Benchmark for Y4Ir7Ge6 (Im-3m)

### Lattice constant a
| source | value | notes |
|---|---|---|
| expt. | 8.324 Å | U4Re7Si6 type |
| r2SCAN meta-GGA | 8.36 Å | calculated |